formula & case & theory & remark & result \\
\hline
a free-standing (010) film of 6 cation layers cut from polar orthorhombic (Pca21) Hf0.5Zr0.5O2 & polar axis c, Hf and Zr in alternate planes, at -3% biaxial strain, bare & HSE06 on r²SCAN+rVV10 geometries & not checked against measurements; it may have no barrier to the lower form; only metastable & surface energy σ (mean of both faces, relative to the equally strained crystal) 1.80 J m-2; total energy minus that of the strain-free bulk P21/c structure 616.4 meV per cation; size of the vacuum-level shift from one face to the other 0.03 eV \\
slab model of the tetragonal ZrO2 (112) surface (P42/nmc, free-standing, 8 cation layers) & indexed on a 3.6 × 3.6 × 5.2 Å cell, with 2 × (O replaced by 2 F) on each face per 37 Å² cell & r²SCAN+rVV10 & not checked against measurements; it may have no barrier to the lower form; only metastable & surface energy σ (mean of both faces, relative to the crystal and free HF and H2O at 0 K) -0.46 J m-2; ΔE vs. bulk m-phase (P21/c) and free HF and H2O at 0 K -70.5 meV per cation; E − E_min (E_min: lowest energy found for this film) 5 meV per cation; size of the vacuum-level shift from one face to the other 0.00 eV \\
a free-standing (100) film of 6 cation layers cut from cubic (fluorite, Fm-3m) CeO2 & with 1 HF taken up on each face per 29 Å² cell & r²SCAN on r²SCAN+rVV10 geometries & not checked against measurements & surface energy σ (mean of both faces, relative to the crystal and free HF at 0 K) 0.46 J m-2; ΔE with bulk fluorite (Fm-3m) and free HF at 0 K as references 139.6 meV per cation; ΔE per adsorbed HF with respect to the clean film (negative when adsorption is favored) -2.239 eV \\
isolated (01-11)-oriented La2O3 film with 6 cation layers, taken from the hexagonal P-3m1 structure & indexed on a 3.9 × 3.9 × 6.1 Å cell, 2×1 cell, with 2 × (O added as a peroxide) on each face per 55 Å² cell & PBEsol on r²SCAN+rVV10 geometries & not checked against measurements & surface energy σ (mean of both faces, relative to the crystal and free O2 at 0 K) 0.46 J m-2; ΔE vs. bulk hexagonal (P-3m1) plus isolated O2 at 0 K 131.4 meV per cation; oxygen adsorption energy E_ads per adatom in the peroxo configuration, with respect to the clean film and O2 (exothermic if negative) -0.442 eV; size of the vacuum-level shift from one face to the other 0.00 eV \\
free-standing (001) slab of antipolar orthorhombic (Pbca) HfO2 with 4 cation layers & indexed on a 10.0 × 5.2 × 5.0 Å cell, bare & r²SCAN+rVV10 & not checked against measurements; it may have no barrier to the lower form; only metastable & surface energy σ (mean of both faces) 2.19 J m-2; ΔE_tot w.r.t. the bulk P21/c phase 914.1 meV per cation; E − E_min (E_min: lowest energy found for this film) 90 meV per cation; size of the vacuum-level shift from one face to the other 0.00 eV \\